DFT results

[PBEsol] Al₁₂Cr (Im3̄): VRH Poisson's ratio = 0.239, polycrystalline longitudinal sound velocity = 7.604 km/s, S-wave velocity of the polycrystalline material = 4.454 km/s, θD from elastic constants = 584.1 K
[PBEsol] antiperovskite GaNi₃C: VRH Poisson's ratio = 0.354, polycrystalline longitudinal sound velocity = 6.223 km/s, S-wave velocity of the polycrystalline material = 2.958 km/s, θD from elastic constants = 453.7 K
[PBEsol] NiRb₃H₆ (Fm3̄m) (remark: doubtful): VRH Poisson's ratio = 0.276, polycrystalline longitudinal sound velocity = 3.195 km/s, S-wave velocity of the polycrystalline material = 1.778 km/s, θD from elastic constants = 235.5 K
[HSE06] NiV₃N (Pm3̄m): VRH Poisson's ratio = 0.389, polycrystalline longitudinal sound velocity = 7.173 km/s, S-wave velocity of the polycrystalline material = 3.056 km/s, θD from elastic constants = 460.0 K
[PBEsol] IrNbSi (F4̄3m), in the unit cell of NbIrGe: VRH Poisson's ratio = 0.309, polycrystalline longitudinal sound velocity = 5.515 km/s, S-wave velocity of the polycrystalline material = 2.902 km/s, θD from elastic constants = 371.4 K
[r²SCAN] In₃Lu (Pm3̄m), in the unit cell of NpIn₃: VRH Poisson's ratio = 0.304, polycrystalline longitudinal sound velocity = 3.034 km/s, S-wave velocity of the polycrystalline material = 1.610 km/s, θD from elastic constants = 183.7 K [experiment: unstrained In3Lu (AuCu3 type, Pm-3m): Debye temperature 151 K (single crystal, Bloch-Grüneisen fit to resistivity)]
[PBEsol] MgSr₂SO₆ (Fm3̄m): VRH Poisson's ratio = 0.222, polycrystalline longitudinal sound velocity = 7.492 km/s, S-wave velocity of the polycrystalline material = 4.480 km/s, θD from elastic constants = 672.0 K
[r²SCAN] AlNiTi₆ (Pm3̄): VRH Poisson's ratio = 0.376, polycrystalline longitudinal sound velocity = 5.893 km/s, S-wave velocity of the polycrystalline material = 2.630 km/s, θD from elastic constants = 352.8 K
[PBEsol] TlPd₇ (Fm3̄m): VRH Poisson's ratio = 0.378, polycrystalline longitudinal sound velocity = 4.398 km/s, S-wave velocity of the polycrystalline material = 1.951 km/s, θD from elastic constants = 264.0 K
[PBEsol] SnZn₃S₄ (Pm3̄m): VRH Poisson's ratio = 0.296, polycrystalline longitudinal sound velocity = 5.149 km/s, S-wave velocity of the polycrystalline material = 2.772 km/s, θD from elastic constants = 353.6 K
[PBEsol] LiInGe (F-43m), on the lattice of LiInSn: VRH Poisson's ratio = 0.062, polycrystalline longitudinal sound velocity = 3.442 km/s, S-wave velocity of the polycrystalline material = 2.352 km/s, θD from elastic constants = 261.9 K
[r²SCAN] BiBaK (F4̄3m): VRH Poisson's ratio = 0.285, polycrystalline longitudinal sound velocity = 2.670 km/s, S-wave velocity of the polycrystalline material = 1.463 km/s, θD from elastic constants = 132.8 K
[PBEsol+U+D3(BJ)] TbNaCs₂Cl₆ (Fm3̄m): VRH Poisson's ratio = 0.269, polycrystalline longitudinal sound velocity = 3.359 km/s, S-wave velocity of the polycrystalline material = 1.889 km/s, θD from elastic constants = 203.6 K
[r²SCAN] NiMoNb₂ (Fm3̄m), in the unit cell of Nb₂MoRu (remark: doubtful): VRH Poisson's ratio = 0.342, polycrystalline longitudinal sound velocity = 5.305 km/s, S-wave velocity of the polycrystalline material = 2.599 km/s, θD from elastic constants = 343.6 K
[vdW-DF3-opt2] Ba₂ZnWO₆ (barium zinc tungstate) (Fm3̄m): VRH Poisson's ratio = 0.310, polycrystalline longitudinal sound velocity = 5.368 km/s, S-wave velocity of the polycrystalline material = 2.817 km/s, θD from elastic constants = 393.8 K
[HSE06] LaZn3O4 (Pm-3n): VRH Poisson's ratio = 0.351, polycrystalline longitudinal sound velocity = 5.539 km/s, S-wave velocity of the polycrystalline material = 2.656 km/s, θD from elastic constants = 381.6 K